Calculated properties

r2SCAN gives the Si<sub>i</sub>[0] defect in SiGe (R3m, No. 160) (+0.5% biaxial strain in the (0001) plane (cubic {111}), 32-atom supercell, Si-rich conditions) (remark: doubtful: it includes the strain energy of another functional's geometry) an E<sub>f</sub> of 4.24 eV.

AM05 gives the Co<sub>Ni</sub>[0] defect in CoNiSi<sub>4</sub> (R-3m, No. 166) (24-atom supercell, referenced to the pure elements) (remark: doubtful: it includes the strain energy of another functional's geometry) an E<sub>f</sub> of -0.31 eV.

LDA predicts that the W<sub>Hf</sub>[0] defect in HfW<sub>3</sub>Al<sub>2</sub>C<sub>2</sub> (P3m1, No. 156) (32-atom supercell, referenced to the pure elements) has an E<sub>f</sub> of 1.48 eV.

r2SCAN predicts that the Va<sub>Ta</sub>[0] defect (site 3 of 4) in Ta<sub>5</sub>NbN<sub>6</sub> (Cm, No. 8) (24-atom supercell, referenced to the pure elements) has an E<sub>f</sub> of 4.45 eV.

SevenNet-0 (machine-learned potential) gives the O<sub>i</sub>[0] defect in hexagonal CdTe (in the tellurium-rich limit, using a cell of 36 atoms) an E<sub>f</sub> of -0.05 eV.

PBE predicts that a neutral H interstitial in Ge3Si3N8 (P-6) (28-atom cell, from the pure elements) has an E<sub>f</sub> of 2.64 eV.

PBE predicts that the Va<sub>Ta</sub>[0] defect (site 1 of 3) in Ta<sub>4</sub>As<sub>3</sub>P (C2, No. 5) (32-atom supercell, referenced to the pure elements) has an E<sub>f</sub> of 3.18 eV.

PBE gives the O<sub>i</sub>[0] defect in hexagonal GaN (in the gallium-rich limit, using a cell of 36 atoms) (remark: doubtful: it includes the strain energy of another functional's geometry) an E<sub>f</sub> of 2.70 eV.

LDA predicts that the Va<sub>Al</sub>[0] defect (next to 3 As and 1 P) in Al<sub>2</sub>PAs (R3m, No. 160) (52-atom supercell, referenced to the pure elements) has an E<sub>f</sub> of 4.29 eV.

PET-MAD-S 1.6 (machine-learned potential) gives the C<sub>N</sub>[0] defect (site 2 of 5) in Hf<sub>2</sub>Zr<sub>4</sub>CN<sub>5</sub> (P3m1, No. 156) (36-atom supercell, referenced to the pure elements) an E<sub>f</sub> of 1.60 eV.

PET-OMAD-S (machine-learned potential) gives the Se<sub>Pb</sub>[0] defect (site 2 of 2) in Pb<sub>3</sub>SSe<sub>2</sub> (Immm, No. 71) (30-atom supercell, referenced to the pure elements) an E<sub>f</sub> of 1.96 eV.

rev-vdW-DF2 predicts that the Va<sub>W</sub>[0] defect (site 1 of 3) in W<sub>3</sub>MoS<sub>4</sub>Se<sub>4</sub> (Pmm2, No. 25) (24-atom supercell, referenced to the pure elements) has an E<sub>f</sub> of 6.29 eV.

r2SCAN predicts that the H<sub>i</sub>[0] defect in Ir<sub>4</sub>ZnAlB<sub>4</sub> (C2/m, No. 12) (30-atom supercell, referenced to the pure elements) (remark: doubtful: it includes the strain energy of another functional's geometry) has an E<sub>f</sub> of 1.13 eV.

PBEsol gives the In<sub>Ga</sub>[0] defect (site 4 of 4) in InGa<sub>4</sub>AlN<sub>6</sub> (Cm, No. 8) (36-atom supercell, referenced to the pure elements) an E<sub>f</sub> of 1.26 eV.

PBE+D3(BJ) predicts that the Sn<sub>Se</sub>[0] defect (site 5 of 6) in HfSnPtSe<sub>6</sub> (P3m1, No. 156) (36-atom supercell, referenced to the pure elements) has an E<sub>f</sub> of 1.02 eV.

PBEsol gives a neutral As interstitial in Ga2AsSb (P3m1) (36-atom cell, from the pure elements) an E<sub>f</sub> of 2.01 eV.

PET-OMat-S (machine-learned potential) predicts that the Va<sub>Zn</sub>[0] defect in ZnSnN<sub>2</sub> (R3m, No. 160) (28-atom supercell, referenced to the pure elements) has an E<sub>f</sub> of 4.30 eV.

PET-MAD-S 1.6 (machine-learned potential) predicts that the Va<sub>Ge</sub>[0] defect (site 5 of 9) in Ge<sub>9</sub>Si (R3m, No. 160) (in the silicon-rich limit, using a cell of 30 atoms) has an E<sub>f</sub> of 2.61 eV.

optB88-vdW predicts that a neutral Ge vacancy in GeSi7 (C2/m) (32-atom cell, Ge-rich) (remark: doubtful: it includes the strain energy of another functional's geometry) has an E<sub>f</sub> of 3.15 eV.

PBE+D3(BJ) gives the P<sub>i</sub>[0] defect in GaAl<sub>2</sub>PAs<sub>2</sub> (Pm, No. 6) (24-atom supercell, referenced to the pure elements) (remark: doubtful: it includes the strain energy of another functional's geometry) an E<sub>f</sub> of 2.79 eV.

LDA gives the Bi<sub>Sb</sub>[0] defect in a sheet of SnBiSbS<sub>4</sub> (28-atom supercell, referenced to the pure elements) an E<sub>f</sub> of -0.32 eV.

PBE predicts that the Ga<sub>Al</sub>[0] defect (site 1 of 3) in Ga<sub>3</sub>Al<sub>3</sub>As<sub>5</sub>Sb (P3m1, No. 156) (36-atom supercell, referenced to the pure elements) (remark: doubtful) has an E<sub>f</sub> of 0.28 eV.

r2SCAN gives the Va<sub>Sc</sub>[0] defect (site 3 of 3) in Sc<sub>5</sub>InN<sub>6</sub> (P-3m1, No. 164) (48-atom supercell, referenced to the pure elements) an E<sub>f</sub> of 10.28 eV.

PBE gives the Va<sub>O</sub>[0] defect (next to 1 Mo) in WMoO<sub>6</sub> (P4mm, No. 99) ((001) biaxial strain ε = -1.6%, 32-atom cell, relative to the pure elements) (remark: doubtful: it includes the strain energy of another functional's geometry) an E<sub>f</sub> of 2.57 eV.